Computed values

LDA (VWN) run on monoclinic GeSeS in P2/m finished: density of states within about 0.2 eV of the Fermi level = 0.156 states/eV per atom
SCAN+rVV10 run on tetragonal TiY2LaO in P4/mmm finished: density of states within about 0.2 eV of the Fermi level = 1.182 states/eV per atom